GGA-PBEsol predicts that Pu2O2ICl (P4mm) (remark: doubtful: the cell and its end members may not have kept one structure) has a ΔE_mix vs. P4/nmm PuOCl and P4/nmm PuOI of 21.44 meV per atom.